Calculated properties

When Rb2CdF2Br2 [I4/mmm] is calculated with WC, the energy of formation is -2.17 eV/atom.
We ran vdW-DF on SrAgSn3 [I4mm] and found that its lowest optical phonon at the zone centre (negative if imaginary) is 26.19 cm⁻¹.
When AgCoSc₂ [P4/mmm] (at 3 gigapascals) is calculated with LDA, the density of states within about 0.2 eV of the Fermi level is 0.780 states/eV per atom, the mean Fermi velocity is 3.774 10⁵ m/s, the spin polarisation near the Fermi level is -1.03 % and the largest spin moment on one atom is 0.300 μB.
When InTlK₂Br₄ [P2/m] is calculated with r²SCAN, the theoretical band gap is 3.16 eV.
When Pb₃SnF₄Br₄ [Cm] is calculated with rVV10, the mean electron mass is 0.35 m_e.
We ran LDA on SnCdCu₂SSe₃ [Cm] (ε_[010] = +3%, uniaxial) and found that its theoretical band gap is 0.00 eV.
We ran CAM-B3LYP on CoAuS₂ [R3̄m] and found that its theoretical smallest direct gap is 5.238 eV.
We ran SevenNet-l3i5 (machine-learned potential) on SnAu₄Pd [C2/m] and found that its volume is 18.5 Å³/atom.